Computed values

We ran DFT-r2SCAN on LiLa₂AsO₆ (0001) (space group R3̄) and found that its ionization energy is 4.89 eV.

When Ti₆Fe₅In₂ (space group R3̄m) is calculated with DFT-r2SCAN, the calculated VBM–CBM gap is 0.00 eV.